Calculated properties

Calculations on Pb₁₅Tm₈CdSb₈O₄₈ (space group P1) with r2SCANh yield a volume of 13.9 Å³/atom.